Calculated properties

1. wurtzite AlN (P63mc), Hf on Al's site next to Zr on Al's site, charge 0, spin 1, about Cs symmetry: DD-PBE0 on HSE06 geometries (remark: the ground state is unsure) total net spin on aluminum atoms 0.28 electrons, total net spin on hafnium atoms 0.47 electrons, total net spin on nitrogen atoms 0.49 electrons, total net spin on zirconium atoms 0.76 electrons
2. α-Al2O3 (R-3c), complex of a carbon-on-oxygen substitution and a gallium-on-aluminum substitution, q = +1, S = 1/2, approximately C1 symmetry: DD-PBE0 on HSE06 geometries (remark: this charge is never the stable one) total net spin on aluminum atoms 0.07 electrons, total net spin on carbon atoms 0.68 electrons, total net spin on gallium atoms 0.03 electrons, total net spin on oxygen atoms 0.22 electrons